Calculated properties

Task: estimate the sX-LDA result for a sheet of SbAsTe3 (Pnma) (2 layers).
Answer: E_vac − E_VBM 5.14 eV

Task: estimate the SOGGA result for ZnCa2NAs(100) (P21/m) (12.7 Å thin film).
Answer: E_vac − E_VBM 2.27 eV

Q: What does HSE give for a nanosheet of AuAgCl4?
A: The E_vac − E_VBM is 7.74 eV.

Task: estimate the GGA-PBEsol result for ordered Ge0.5Si0.5O2(001) (P21/c) (7.0 Å thin film).
Answer: E_vac − E_VBM 7.22 eV

Q: What does r²SCAN give for NiSrO3(001) (Pnma) (5.3 Å thin film)?
A: The E_vac − E_VBM is 5.53 eV.

Q: What does HSE give for the (11-20) surface of Na4AgCl5 (R-3m) (5.9 Å film)?
A: The E_vac − E_VBM is 5.99 eV.

Q: What does DFT-LDA give for Na3Ba3PBi2(10-10) (P-62m) (21.7 Å thin film)?
A: The E_vac − E_VBM is 3.09 eV.

Task: estimate the HSE result for CoV2BaO8(10-10) (P-3) (8.9 Å thin film) (remark: doubtful: this k-mesh is coarse for a metal).
Answer: E_vac − E_VBM 8.57 eV

Q: What does vdW-DF-C09 give for a nanosheet of CaOCl (C2/m) (3L)?
A: The E_vac − E_VBM is 7.35 eV.

Q: What does r2SCAN+D3(BJ)-ATM+SOC give for BiSrBS4(110) (C2/m) (11.2 Å thin film)?
A: The E_vac − E_VBM is 5.65 eV.

Task: estimate the DFT-LDA result for a sheet of CdCl2-type CdBr2 (R-3m) (3 layers).
Answer: E_vac − E_VBM 7.36 eV

Task: estimate the HSE result for AlGaB2P4(010) (Cm) (8.7 Å thin film).
Answer: E_vac − E_VBM 5.89 eV

Q: What does HSE give for Cu_Mn in a sheet of HMnCl3 (1 out of 6) (remark: not the ground state; doubtful)?
A: The E_vac − E_VBM is 7.37 eV.

Q: What does HISS give for ordered Ga0.6Al0.4P(100) (Imm2) (7.7 Å thin film)?
A: The E_vac − E_VBM is 6.34 eV.

Q: What does HISS give for the (100) surface of Cs2CaI4 (I4/mmm) (9.1 Å film)?
A: The E_vac − E_VBM is 6.24 eV.

Task: estimate the rVV10 result for a nanosheet of ThNI (P4/nmm) (2L).
Answer: E_vac − E_VBM 6.05 eV

Q: What does WC give for TlNa4I5(001) (Immm) (11.5 Å thin film)?
A: The E_vac − E_VBM is 4.86 eV.

Q: What does GGA-PBEsol give for ordered Ga0.5Al0.5Sb(100) (Pmn21) (4.3 Å thin film)?
A: The E_vac − E_VBM is 5.24 eV.

Q: What does optB88-vdW give for AlYN2(010) (Pna21) (10.5 Å thin film)?
A: The E_vac − E_VBM is 3.95 eV.

Q: What does HSE give for MgS2(001) (Pa-3) (15.2 Å thin film)?
A: The E_vac − E_VBM is 6.20 eV.

Task: estimate the HISS result for the (11-20) surface of LaCoPoO6 (P312) (5.2 Å film).
Answer: E_vac − E_VBM 7.31 eV

Q: What does r²SCAN give for the (001) surface of Rb4OBr2 (I4/mmm) (8.5 Å film)?
A: The E_vac − E_VBM is 2.38 eV.

Q: What does GGA-PBEsol give for the (100) surface of AuInTe2 (P21) (20.5 Å film)?
A: The E_vac − E_VBM is 5.13 eV.

Task: estimate the r2SCAN+D4 result for AlAuS2(110) (P2/c) (6.3 Å thin film).
Answer: E_vac − E_VBM 6.75 eV

Q: What does HSE give for NbK3Se2Te2(110) (Fmm2) (20.2 Å thin film)?
A: The E_vac − E_VBM is 5.61 eV.

Q: What does DFT-LDA give for the (100) surface of In3Al2PAs4 (Imm2) (8.3 Å film)?
A: The E_vac − E_VBM is 5.19 eV.

Q: What does HSE give for NbAlO4(110) (C2/c) (8.6 Å thin film)?
A: The E_vac − E_VBM is 7.24 eV.

Task: estimate the GGA-PBEsol result for the (100) surface of CdHg4STe4 (Imm2) (4.5 Å film).
Answer: E_vac − E_VBM 5.17 eV

Task: estimate the BLYP result for SnPbK2As2(11-20) (P3m1) (8.4 Å thin film).
Answer: E_vac − E_VBM 3.08 eV

Q: What does TPSS give for CdPb2S3(100) (Immm) (8.0 Å thin film)?
A: The E_vac − E_VBM is 4.62 eV.

Task: estimate the BEEF-vdW result for the (11-20) surface of InAlTe2 (R3m) (8.1 Å film).
Answer: E_vac − E_VBM 5.14 eV

Experimentally, SnO2 (P42/mnm) has an ionisation energy of 8.6 eV.
Q: What does DFT-LDA give for the (001) surface of SnO2 (Fd-3m) (11.2 Å film)?
A: The E_vac − E_VBM is 6.73 eV.